Computed values

According to r²SCAN+D3(BJ), a 2D form of trigonal GaTeSiAs (space group P3m1) (thickness of 2 layers) has an energy of cleavage of 0.3 J/m². At the r2SCAN level, a (010)-oriented slab of Y$_3$Si (thickness ≈ 14 Å, Lu substituted for the outermost Y) shows a DOS near E$_F$ (about ±0.2 eV) of 1.054 states/eV per atom. At the r2SCAN level, Zr5Se7O (space group R3m) shows a theoretical density of 5.593 g/cc, an average nearest-neighbor distance of 2.505 Å, a lattice constant a of 7.401 Å, a c-axis lattice parameter of 19.25 Å, an average distance from O to its 3 nearest neighbors of 2.125 Å and an average distance from Se to its 3 nearest neighbors of 2.702 Å. At the HSEsol level, As at the Fe position in orthorhombic FeSn$_2$ (space group Fmmm) (1/12 substitution) shows a DOS near E$_F$ (about ±0.4 eV) of 0.357 states/eV per atom, a spin polarization near the Fermi level of 1.05 %, a total magnetic moment per cell of 2.716 Bohr magnetons and a largest on-site spin moment of 3.051 Bohr magnetons. At the vdW-DF-cx level, Zn at the Mg position in tetragonal Mg$_2$PdBi (space group P4/mmm) (1/16 substitution) shows a DOS near E$_F$ (about ±0.4 eV) of 0.346 states/eV per atom. According to r2SCAN, the (10$\bar{1}$0) surface plane of hexagonal La$_3$Rh$_2$PtSn$_3$ (space group P$\bar{6}$2m) (film 6.5 angstroms in thickness) has an average nearest-neighbor distance of 2.809 Å, a z$_{max}$ − z$_{min}$ of the slab's atomic positions of 5.180 Å and a smallest interatomic separation of 2.660 Å. According to r2SCAN, C at the B position in cubic Ta$_2$Co$_6$B (space group Fm$\bar{3}$m) (1/4 substitution) has a DOS near E$_F$ (about ±0.4 eV) of 0.480 states/eV per atom, a total magnetic moment per cell of 3.028 Bohr magnetons and a largest on-site spin moment of 0.323 Bohr magnetons. At the HSE06 level, orthorhombic MgGa$_2$SnN$_4$ (space group Pmm2) shows a cell volume per atom of 13 Å^3/atom. At the r2SCAN level, tetragonal ZrNiSi (space group I4/mmm) shows a cell volume per atom of 15 Å^3/atom. According to PET-OMat-S (machine-learned potential), a neutral Br vacancy defect (site 3 of 4) in a sheet of Nb$_3$Br$_8$ (supercell size: 33 atoms, chemical potential limit: Br-rich) has a defect formation energy of 2.7 eV. At the r2SCAN level, the (100) surface plane of orthorhombic TiPSe (space group Immm) (film 10.0 angstroms in thickness) shows a surface energy per unit area of 1.1 J/m². At the HSE06 level, monoclinic K$_6$Pt$_3$GeC$_{17}$N$_{18}$ (space group Cm) shows a lattice constant a of 15.48 Å, a lattice constant b of 12.88 Å and a c-axis lattice parameter of 10.30 Å.